When tetragonal ZrV5Cr2 (No. 139) is calculated with PBEsol, the volume is 13.4 Å³/atom.
When monoclinic NbCo3NiAg (No. 8) (Cm chemical order, 33% hetero-pairs) is calculated with PBEsol, the density of states within about 0.4 eV of the Fermi level is 1.176 states/eV per atom, the spin polarisation near the Fermi level is -37.73 %, the largest spin moment on one atom is 0.825 μB and the energy relative to the R3m order is 0.831 meV/atom.
We ran PBEsol on AgGaSeSO8 (C2/m) (C2/m order with 0% unlike pairs) and found that its energy of formation is -1.11 eV/atom.
We ran PET-OMat-S (machine-learned potential) on orthorhombic MoIr5 (No. 65) and found that its energy of formation is -0.22 eV/atom.